Na3In2GaO6 (P-31m, trigonal), uniaxial strain ε = -1% along [0001]; r2SCAN+rVV10+SOC; energy relative to the unstrained structure 0.856 meV/atom; σ_uniaxial (tensile > 0) -2.344 GPa
MgCdHg2Se4 (I-42m, tetragonal), [100] axis strained by +1.6%, remaining dimensions unchanged; PBEsol; energy relative to the unstrained structure 1.358 meV/atom; σ_uniaxial (tensile > 0) 0.968 GPa